{"compound": "(10-3)-oriented triclinic Fe9O10 surface", "space_group": "P-1, No. 2", "method": "r²SCAN+U", "anion-site hydrogen adsorption energy ΔE_ads [eV]": -0.63}
{"compound": "trigonal Sc8Rb3S12", "space_group": "P-3m1, No. 164", "method": "r²SCAN+rVV10", "rigidity modulus [GPa]": 36, "elastic modulus [GPa]": 90}
{"compound": "cubic Ag3KO4", "space_group": "Pm-3n, No. 223", "system": "V_O^{0}, O-rich", "method": "DFT (r2SCAN)", "formation energy E_f [eV]": 0.93}
{"compound": "SiSeS", "space_group": "P21/c", "method": "optB86b-vdW", "calculated bandgap [eV]": 2.54}
{"compound": "CaBiN", "space_group": "Cmcm", "system": "neutral N vacancy, N-rich", "method": "r²SCAN+rVV10", "formation energy E_f [eV]": 0.38}
{"compound": "cubic Ga8Cu6Co", "space_group": "Pm-3m, No. 221", "method": "DFT (r2SCAN)", "net magnetic moment μ [Bohr magnetons per atom]": 0.00}
{"compound": "tetragonal TcMg4N5", "space_group": "I-4, No. 82", "method": "hybrid DFT (HSE06)", "formation energy from the elements [eV atom⁻¹]": -0.53}
{"compound": "CaPt12Zn3", "space_group": "Im-3m", "system": "(211) surface", "method": "DFT (r2SCAN)", "γ_surf [J/m^2]": 1.65}